DFT results

1. Ag (Fm-3m), interstitial N, most stable site, N next to 6 Ag, N taken from NH3 with release of H2: RPBE on rescaled r2SCAN geometries (remark: the same calculation in r2SCAN missed its lab check on heats of solution) dissolution energy neglecting zero-point vibrations 4.34 eV, heat of solution with the ZPE correction calculated in r2SCAN 3.90 eV
2. amorphous phase of WO₃, one H2 molecule, diffusion bottleneck in a single cell, its center 3.05 Å from the closest atom of the guest-free glass, closest contact d(H–O) = 3.07 Å: rev-vdW-DF2 on r2SCAN+rVV10 geometries (remark: not checked against measurements; a learned potential made the glass; its cells are open ones, with large voids; a lower path may be missing; a structure isn't fully relaxed; the top is approximate, as no saddle converged) overall diffusion barrier along the optimal minimum-energy path (MEP) through the glass, referenced to the lowest-energy site 0.04 eV
3. interstitial hydrogen in amorphous tin zinc oxide (Sn:Zn = 1:2), number of atoms: 154, sample index: 3, Fermi level: CBM, reference: ½H₂: HSE06 (relaxed in HSE06) (remark: a learned potential made the glass; the activation energy is too high, to judge by measurements on In-Ga-Zn oxides) E_form,min + E_mig (long-range), charge +1 0.33 eV
4. bare (111)-oriented aluminum surface, ordered monolayer of the amine C6H7N (R-NH2 → RNH2*, R = phenyl), grafting density 3.63 molecules/nm², 1 per simulation cell: rev-vdW-DF2 (remark: not checked against measurements; a thicker slab binds a little more weakly) SAM formation energy per molecule vs the unfunctionalized surface and gas-phase precursor (negative if exothermic) -0.83 eV, area-normalised energy of reaction between the uncoated substrate and the vapour (negative when exothermic) -3.0 eV/nm²
5. N on O's site near the interface of SiO2 on the polar faces of GaN, 6.0 Å into the amorphous SiO2 from interface 2, the N face, (000-1), of GaN against SiO2, at a site bonded to 2 Si: HSE06 (remark: one site in one model) total spin magnetization in charge state +2 1 μB, N–O bond length, the shortest bond of the N atom, in charge state +2 1.305 angstrom, IAO charge of the N atom, charge state +2 -0.51 e, largest atomic Hirshfeld spin population, on O, charge state +2 0.60 μB
6. rutile titanium dioxide (P4₂/mnm), Ti-site Ga, total magnetic moment 1 μB for q = 0 and 0 μB for q = -1: HSE06 + one-dimensional multiphonon theory (remark: depends on the cell's size; the host also self-traps holes; from an extrapolated curve; other routes probably dominate; such values missed their lab check badly, and real capture can be far faster) direct MPE hole capture cross section at 300 K (initial charge -1) 2.1e-16 cm², direct MPE hole capture cross section at 150 K (initial charge -1) 5.8e-18 cm², direct MPE hole capture cross section at 450 K (initial charge -1) 9.4e-16 cm², hole capture coefficient Cp at 300 K by direct multiphonon capture, initial charge state -1 1.5e-09 cm³/s, activation energy of the hole capture cross section near 300 K for charge state -1 0.11 eV
7. AlN (0001) face with adsorbed fluorine (F/top-layer Al atomic ratio = 0.75), Si atom (bonded to 3 C and Cl) of intact adsorbed SiMe3Cl, surface concentration Γ = 1.00 nm⁻²: HSE06 ΔSCF on r2SCAN+rVV10 geometries (remark: its lab check passed, but had no case like this; the slab has an unscreened polarization field; the slab's own field lowers the top's lines by roughly 0.55 eV against the substrate's; at best metastable, as a reacted form is lower; a bond of the surface opens) Si 2p3/2 core-level binding energy (CLBE, from the surface's pre-adsorption vacuum level, aligned to one measured peak) 108.08 eV
8. clean GaSb(110), etch step (*Cl)(*SbH)GaCl2 → the surface without it + GaCl3(g) (GaCl3 leaving; once the site has reacted with 3 HCl), cell area 1.58 nm²: rev-vdW-DF2//r2SCAN+rVV10 (remark: not checked against measurements) reaction energy to the separated products 1.25 eV
9. ZrN (zirconium nitride) (Fm-3m), [210] tensile deformation with full transverse and shear relaxation: r2SCAN elastic modulus E in the small-strain limit 397 GPa
10. Co (Fm-3m), in tension along [110], other stresses relaxed: r2SCAN (remark: past the first instability in PBEsol) Cauchy stress at 6.2% tensile strain 10.8 GPa, Cauchy stress at 6.9% tensile strain 10.9 GPa, Cauchy stress at 7.5% tensile strain 10.8 GPa
11. MgO(111) after surface hydroxylation, with 13.1 OH/nm² in bridging positions, O atom (bonded to Mo; accepting an H bond from O; one of 2 alike) of intact adsorbed MoO2Cl2, surface concentration Γ = 1.09 nm⁻²: HSE06 ΔSCF on r2SCAN+rVV10 geometries (remark: its lab check passed, but had no case like this; a bond of the surface opens; less sure, as electrons probably drifted into a level that the hole pulls down) O 1s core-level binding energy (CLBE, from the surface's pre-adsorption vacuum level, aligned to one measured peak) 534.35 eV, O 1s core-level shift with respect to the substrate line 2.27 eV
12. a-In-Ga-O (cation ratio In:Ga = 1:2), Ga atom (bonded to 5 O; 3.09 Å from the defect) at an O vacancy holding one H (charge -1; as H on metal; the missing O was bonded to 3 Ga; nearest metals Ga at 2.0 Å, Ga at 2.0 Å, Ga at 2.6 Å, In at 3.2 Å and Ga at 3.3 Å): LAK on r2SCAN geometries (remark: such values missed their lab check; a learned potential made the glass; metals trap two of the electrons, and in HSE06 such forms are almost never as stable as charge +1) ⁷¹Ga quadrupole coupling C_Q (eQV_zz/h) 15.8 MHz